DFT results

1. zircon-type ZrSiO₄, Y(Zr)–Y(Zr) complex, global-minimum configuration found for each charge state: DD-r²SCAN (remark: the spin is unsure; not checked against measurements) relaxation volume (charge 0) 17.9 Å³
2. Nb4N3 (I4/mmm), Cl trapped at a vacancy of N, the lowest of the inequivalent N sites, Cl next to 6 Nb and 8 N: r²SCAN (remark: rough, from a coarse k-mesh) relaxation volume 11.6 Å³